DFT results

Hg<sub>2</sub>NiTeO<sub>6</sub> (R-3) was studied in r2SCAN+U, where its average Bader volume per Hg atom equals 16.8 Å³, its average Bader volume per Ni atom equals 8.8 Å³, its average Bader volume per Te atom equals 8.4 Å³ and its average Bader volume per O atom equals 11.3 Å³.
MgRuO4 (P21/c) was studied in DFT (r2SCAN), where its d(log moment)/d(log volume) equals 0.70 and its hydrostatic bulk modulus equals 146 GPa.
Within DFT (r2SCAN), CaYRh2Ga (Imm2) is found to have a 4p orbital population per Ga atom (occupied states) of 2.3 and a band center ε_4p − E<sub>F</sub> of occupied Ga states of -2.95 eV.
Within r2SCAN+rVV10, CdSc2Se4 (Fd-3m) is found to have an electric field gradient (EFG) V<sub>zz</sub> at cadmium nuclei of 0.00 ×10²¹ V/m², an electric field gradient (EFG) V<sub>zz</sub> at scandium nuclei of 0.03 ×10²¹ V/m², an asymmetry parameter of the electric field gradient at Sc of 0.00, an absolute value of the nuclear quadrupole coupling constant of scandium of 0.159 MHz, a Sc NQR frequency ν<sub>NQR</sub> (highest line) of 0.034 MHz and an electric field gradient (EFG) V<sub>zz</sub> at selenium nuclei of 10.2 ×10²¹ V/m².
Sc<sub>2</sub>Te<sub>3</sub> (Fdd2) was studied in r2SCAN+rVV10, where its E_above_hull equals 96 meV atom⁻¹, its E<sub>coh</sub> equals 4.53 eV per atom, its mass per unit volume equals 5.13 g cm⁻³ and its SOC-corrected formation energy equals -1.338 eV per atom. As measured, Sc2Te3 (phase not stated) has a cohesive energy of 4.38 eV per atom (heats of formation) and a density of 5.29 g/cm³.
Within r2SCAN+rVV10, AgPuBr5 (C2/c) is found to have an E_above_hull of 62 meV atom⁻¹, an E<sub>coh</sub> of 3.24 eV per atom, a mass per unit volume of 5.45 g cm⁻³ and a SOC-corrected formation energy of -1.202 eV per atom.
Within r2SCAN+rVV10, C<sub>6</sub>H<sub>11</sub>NO<sub>3</sub> (P2<sub>1</sub>) is found to have an E_above_hull of 147 meV atom⁻¹, an E<sub>coh</sub> of 4.48 eV per atom and a mass per unit volume of 1.50 g cm⁻³.
LiCm(CO3)2 (C2/c) was studied in DFT (r2SCAN), where its shortest C–O distance equals 1.27 angstrom, its shortest Li–O distance equals 1.86 angstrom and its Cm–O nearest-neighbor distance equals 2.45 angstrom.
Within DFT (r2SCAN), Sc<sub>4</sub>GaS<sub>2</sub> (Cmcm) is found to have an absolute value of the nuclear quadrupole coupling constant of sulfur of 1.56 MHz and a S NQR frequency ν<sub>NQR</sub> (highest line) of 0.811 MHz.
SrPd<sub>2</sub>Al<sub>3</sub> (P6/mmm) was studied in DFT (r2SCAN), where its ρλ product along the least favorable axis equals 20.6 ×10⁻¹⁶ Ω m².
Within DFT (r2SCAN), Ti<sub>5</sub>VPt<sub>2</sub> (P-4m2) is found to have a largest sphere-integrated spin magnetisation of 1.24 μB and an energy of the lowest competing magnetic order relative to the lowest altermagnetic order of -16 meV per magnetic atom.
La<sub>2</sub>Rh<sub>4</sub>PtSn<sub>3</sub> (P-4m2) was studied in DFT (r2SCAN), where its ε<sub>1</sub> at 633 nm equals -3.2 and its imaginary part of the dielectric function at 633 nm equals 17.